tetragonal AlNb2 in P4_2/mnm by DFT (r2SCAN) → net spin moment 0.00 Bohr magnetons per atom
hexagonal C2PtTi3 in P6_3/mmc by DFT (r2SCAN) → net spin moment 0.00 Bohr magnetons per atom
Rb2Ag2SnTe4 in Fmm2 by r2SCAN+rVV10 → net spin moment 0.00 Bohr magnetons per atom
UIr3B2 in P6/mmm by DFT (r2SCAN) (remark: the magnetic order is undecided) → net spin moment 0.00 Bohr magnetons per atom
orthorhombic NSnZr3 in Cmcm by DFT (r2SCAN) → net spin moment 0.00 Bohr magnetons per atom
Nd2ZnIrO6 in P21/c by DFT (r2SCAN) (remark: 4f moments left out) → net spin moment 0.00 Bohr magnetons per atom
rhombohedral Co7Pt6 in R-3m by DFT (r2SCAN) → net spin moment 1.24 Bohr magnetons per atom
trigonal BaCdGa4O8 in P-31m by HSEsol → net spin moment 0.00 Bohr magnetons per atom
monoclinic Ca2N8Si5 in Cc by hybrid DFT (HSE06) → net spin moment 0.00 Bohr magnetons per atom
Na2Mg5Si4O14 in P-1 by r2SCAN+U → net spin moment 0.00 Bohr magnetons per atom
trigonal O9Pd4V2 in P-3c1 by r2SCAN+U → net spin moment 0.00 Bohr magnetons per atom
T′-samarium cuprate by DFT (r2SCAN) (remark: 4f moments left out) → net spin moment 0.00 Bohr magnetons per atom
La2PtZn in Fm-3m by DFT (r2SCAN) → net spin moment 0.00 Bohr magnetons per atom
Ti3Al in P63/mmc by DFT (r2SCAN) → net spin moment 0.00 Bohr magnetons per atom
trigonal LiNaS2Zn in P3m1 by r2SCAN+rVV10 → net spin moment 0.00 Bohr magnetons per atom
orthorhombic MgO4Os in Cmmm by DFT (r2SCAN) → net spin moment 0.00 Bohr magnetons per atom
rhombohedral AlCdSbSe in R3m by DFT (r2SCAN) → net spin moment 0.00 Bohr magnetons per atom
cubic In2O7V2 in Fd-3m by r2SCAN+U+rVV10 → net spin moment 0.18 Bohr magnetons per atom
triclinic Ba3Ca2O12SrW2 in P1 by r2SCAN+rVV10 → net spin moment 0.00 Bohr magnetons per atom
scandium aluminate perovskite by r2SCAN0 → net spin moment 0.00 Bohr magnetons per atom
trigonal Ti2W in P-3m1 by DFT (r2SCAN) → net spin moment 0.00 Bohr magnetons per atom
hexagonal AlInO3 in P6_3/mmc by hybrid DFT (HSE06) → net spin moment 0.00 Bohr magnetons per atom
hexagonal Ca3Ge2In3Pt in P-62m by DFT (r2SCAN) → net spin moment 0.00 Bohr magnetons per atom
TbPdAs in Pnma by DFT (r2SCAN) (remark: 4f moments left out) → net spin moment 0.00 Bohr magnetons per atom